Calculated properties

crystal, case, method, remark, result
gas-phase reaction SnF4(py) → SnF4 + pyridine, py: pyridine, PBE0-D3(BJ), not checked against measurements, "reaction enthalpy for bond cleavage at 298 K 122.2 kJ/mol; reaction entropy ΔSr (298 K, 1 bar) 152 J/(mol K)"
gas-phase reaction WO2I2 → WO2I + I, -, PBE0-D3(BJ), -, "reaction enthalpy for bond cleavage at 298 K 311.1 kJ/mol; reaction entropy ΔSr (298 K, 1 bar) 148 J/(mol K)"
the gas-phase reaction YCl3 → YCl2 + Cl, -, r2SCAN-D4//PBE0-D3(BJ), not checked against measurements, reaction enthalpy for bond cleavage at 298 K 516.1 kJ/mol
gas-phase reaction NH3 → NH2 + H, -, PBE0-D3(BJ), not checked against measurements, "reaction enthalpy for bond cleavage at 298 K 435.4 kJ/mol; reaction entropy ΔSr (298 K, 1 bar) 117 J/(mol K)"
gas-phase reaction WO(OMe)4 → WO(OMe)3 + OMe, -, r2SCAN-D4//PBE0-D3(BJ), not checked against measurements, reaction enthalpy for bond cleavage at 298 K 367.3 kJ/mol
gas-phase reaction Cu(hfac) → Cu + hfac, hfac: hexafluoroacetylacetonato, PBE0-D3(BJ), not checked against measurements, "reaction enthalpy for bond cleavage at 298 K 353.4 kJ/mol; reaction entropy ΔSr (298 K, 1 bar) 153 J/(mol K)"
gas-phase reaction GaH2 → GaH + H, -, ωB97M(2)//PBE0-D3(BJ), not checked against measurements, reaction enthalpy for bond cleavage at 298 K 166.7 kJ/mol
the gas-phase reaction P(OEt)3 → P(OEt)2 + OEt, -, PBE0-D3(BJ), not checked against measurements, "reaction enthalpy for bond cleavage at 298 K 362.1 kJ/mol; reaction entropy ΔSr (298 K, 1 bar) 207 J/(mol K)"
gas-phase reaction Ge(NMe2)(OiPr)3 → Ge(NMe2)(OiPr)2 + OiPr, -, PBE0-D3(BJ), not checked against measurements, "reaction enthalpy for bond cleavage at 298 K 360.0 kJ/mol; reaction entropy ΔSr (298 K, 1 bar) 205 J/(mol K)"
the gas-phase reaction Cu(nacnac)(PF3) → Cu(nacnac) + PF3, "nacnac: N,N'-dimethyl-2,4-pentanediiminato", ωB97M-V//PBE0-D3(BJ) in PySCF, this method missed its lab check, reaction enthalpy for bond cleavage at 298 K 105.1 kJ/mol
gas-phase reaction Cr(CO)5(thf) → Cr(CO)4(thf) + CO, thf: tetrahydrofuran, ωB97M(2)//PBE0-D3(BJ), this method missed its lab check, reaction enthalpy for bond cleavage at 298 K 136.8 kJ/mol
the gas-phase reaction Ge(allyl)Cl3 → GeCl3 + allyl, -, ωB97M(2)//PBE0-D3(BJ), not checked against measurements, reaction enthalpy for bond cleavage at 298 K 272.8 kJ/mol